When Fe3Ga2 [I4/mmm] is calculated with DFT (r2SCAN), the formation energy is -0.05 eV/atom.
We ran r2SCAN+rVV10 on FeSnSe3 [P21/m] and found that its formation energy is -0.37 eV/atom.
We ran r2SCAN+rVV10 on La2FeRhTe6 [P2/c] and found that its formation energy is -0.95 eV/atom.
We ran B3LYP on β-tantalum oxynitride [P21/c] and found that its formation energy is -2.11 eV/atom.